DFT results

interstitial H in amorphous In-Ga-Zn oxide (In:Ga:Zn = 1:3:2), mean over sites by HSE06 (relaxed in HSE06) + transition-state theory with r2SCAN prefactors (remark: a learned potential made the glass; not checked against measurements) → log10 of the lowest-barrier hop's rate per second (charge +1, the proton moves to another O, at 100 °C) 4.2, log10 of the lowest-barrier hop's rate per second (charge +1, the proton moves to another O, at 250 °C) 6.6
oxygen vacancy in amorphous indium–gallium oxide (In:Ga atomic ratio 1:2), site average by HSE06 (relaxed in HSE06) + transition-state theory with r2SCAN prefactors (remark: a learned potential made the glass; not checked against measurements; leaves out hops that are too fast for the theory, which lowers the mean) → log10 of the lowest-barrier hop's rate per second (charge +2, the vacancy moves, at 100 °C) 2.5, log10 of the lowest-barrier hop's rate per second (charge +2, the vacancy moves, at 250 °C) 5.3, log10 of the lowest-barrier hop's rate per second (charge +2, the vacancy moves, at 400 °C) 7.0
F interstitial in an amorphous In-Zn mixed oxide (In:Zn = 2:1 by moles of metal), site average by DD-PBE0 + transition-state theory with r2SCAN prefactors (remark: a learned potential made the glass; not checked against measurements; a lower hop is often missed; one hop doesn't show how mobile it is) → log10 of the lowest-barrier hop's rate per second (charge -1, F moves to another place, at 100 °C) -0.4, log10 of the lowest-barrier hop's rate per second (charge -1, F moves to another place, at 250 °C) 3.4, log10 of the lowest-barrier hop's rate per second (charge -1, F moves to another place, at 400 °C) 5.5
amorphous InGaZnO4 (quenching rate = 3 K/ps) containing one interstitial H2 molecule, averaged over sites neighbouring voids by DD-PBE0 + transition-state theory with r2SCAN prefactors (remark: a learned potential made the glass; not checked against measurements) → log10 of the lowest-barrier hop's rate per second (charge 0, H2 moves to another place, at 100 °C) 0.2
an interstitial N2 molecule in amorphous In-Ga oxide (In:Ga = 1:5), mean over sites beside voids by HSE06 + transition-state theory with r2SCAN prefactors (remark: a learned potential made the glass; not checked against measurements; a lower hop is often missed; one hop doesn't show how mobile it is) → log10 of the lowest-barrier hop's rate per second (charge 0, N2 moves to another place, at 100 °C) -14.9, log10 of the lowest-barrier hop's rate per second (charge 0, N2 moves to another place, at 250 °C) -7.2, log10 of the lowest-barrier hop's rate per second (charge 0, N2 moves to another place, at 400 °C) -2.9
interstitial F in amorphous Ga-Zn oxide (Ga:Zn = 2:1), mean over sites by DD-PBE0 + transition-state theory with r2SCAN prefactors (remark: a learned potential made the glass; not checked against measurements; a lower hop is often missed; one hop doesn't show how mobile it is; leaves out hops that are too fast for the theory, which lowers the mean) → log10 of the lowest-barrier hop's rate per second (charge -1, F moves to another place, at 100 °C) 2.1, log10 of the lowest-barrier hop's rate per second (charge -1, F moves to another place, at 250 °C) 5.0, log10 of the lowest-barrier hop's rate per second (charge -1, F moves to another place, at 400 °C) 6.7
H interstitial in an amorphous In-Ta mixed oxide (In:Ta = 5:1 by moles of metal), site average by r2SCAN + transition-state theory (remark: a learned potential made the glass; not checked against measurements) → log10 of the lowest-barrier hop's rate per second (charge +1, the proton moves to another O, at 100 °C) 5.6, log10 of the lowest-barrier hop's rate per second (charge +1, the proton moves to another O, at 250 °C) 7.6
V_O in a-In-Ga-Zn-O (In:Ga:Zn = 1:1:2), site average by r2SCAN + transition-state theory (remark: a learned potential made the glass; not checked against measurements; leaves out hops that are too fast for the theory, which lowers the mean) → log10 of the lowest-barrier hop's rate per second (charge +2, the vacancy moves, at 400 °C) 8.1
O vacancy filled by one H in amorphous Al-Sn-Zn oxide, Al:Sn:Zn atomic ratio 1:2:4, site average by HSE06 + transition-state theory with r2SCAN prefactors (remark: a learned potential made the glass; not checked against measurements) → log10 of the lowest-barrier hop's rate per second (charge +1, from H on metal to a hydroxyl, at 100 °C) -2.1, log10 of the lowest-barrier hop's rate per second (charge +1, from H on metal to a hydroxyl, at 250 °C) 2.4, log10 of the lowest-barrier hop's rate per second (charge +1, from H on metal to a hydroxyl, at 400 °C) 4.9
V_O in a-In-Ga-Zn-O (In:Ga:Zn = 1:2:1), site average by HSE06 + transition-state theory with r2SCAN prefactors (remark: a learned potential made the glass; not checked against measurements; leaves out hops that are too fast for the theory, which lowers the mean) → log10 of the lowest-barrier hop's rate per second (charge +2, the vacancy moves, at 250 °C) 7.0, log10 of the lowest-barrier hop's rate per second (charge +2, the vacancy moves, at 400 °C) 8.3
V_O in a-In-W-Zn-O (In:W:Zn = 3:1:2), site average by HSE06 + transition-state theory with r2SCAN prefactors (remark: a learned potential made the glass; not checked against measurements) → log10 of the lowest-barrier hop's rate per second (charge +2, the vacancy moves, at 100 °C) 4.8, log10 of the lowest-barrier hop's rate per second (charge +2, the vacancy moves, at 250 °C) 7.2, log10 of the lowest-barrier hop's rate per second (charge +2, the vacancy moves, at 400 °C) 8.6
Cl on O's site in amorphous Ga-Zn oxide (Ga:Zn = 1:1), mean over sites by HSE06 + transition-state theory with r2SCAN prefactors (remark: a learned potential made the glass; not checked against measurements; a lower hop is often missed; one hop doesn't show how mobile it is) → log10 of the lowest-barrier hop's rate per second (charge +1, Cl moves to another place, at 100 °C) -7.4, log10 of the lowest-barrier hop's rate per second (charge +1, Cl moves to another place, at 250 °C) -1.5, log10 of the lowest-barrier hop's rate per second (charge +1, Cl moves to another place, at 400 °C) 1.8